Calculated properties

Calculations on La2FeMoCu2Al10 (space group C2, no. 5) with SevenNet-l3i5 (machine-learned potential) yield a bulk modulus K of 88 GPa. Calculations on Ni5O8 (space group C2/m) with PET-OMat-S (machine-learned potential) (remark: not the ground state) yield a bulk modulus K of 112 GPa. Calculations on AlGaO2 (space group Imm2, no. 44) with MACE-MPA-0 (machine-learned potential) yield a bulk modulus K of 117 GPa. With MACE-MPA-0 (machine-learned potential), we obtain for Mn2CoIrNi5 (space group Cm) a bulk modulus K of 178 GPa. Calculations on V4Mo2MnFe (space group Pmm2, no. 25) with PET-OMat-S (machine-learned potential) yield a bulk modulus K of 210 GPa. With r2SCAN, we obtain for CsRbH2Br4 (space group I422, no. 97) a bulk modulus K of 12 GPa. Calculations on Ti2V2AlN3 (space group P6_3/mmc, no. 194) with PBEsol yield a bulk modulus K of 230 GPa. Calculations on Ti2VNb2Cr2 (space group C2/m, no. 12) with MACE-MPA-0 (machine-learned potential) yield a bulk modulus K of 157 GPa. With PBEsol, we obtain for Pd7Au5 (space group C2/m) a bulk modulus K of 191 GPa. Calculations on Ta4NbFe (space group C2/m, no. 12) with r2SCAN yield a bulk modulus K of 189 GPa. With PBEsol, we obtain for In2SbP (space group P-4m2) a bulk modulus K of 52 GPa. Calculations on HfMoN (space group P4/nmm, no. 129) with r2SCAN yield a bulk modulus K of 268 GPa. With SevenNet-l3i5 (machine-learned potential), we obtain for K2AsOF5 (space group I4mm) a bulk modulus K of 16 GPa. Calculations on Ag2Cu2In (space group R-3m) with PBEsol yield a bulk modulus K of 102 GPa. With PBEsol, we obtain for Ni6Zn8Ga (space group R-3, no. 148) a bulk modulus K of 130 GPa. Calculations on Be2Si2As3P (space group C2, no. 5) with MACE-MPA-0+D3(BJ) (machine-learned potential) yield a bulk modulus K of 93 GPa.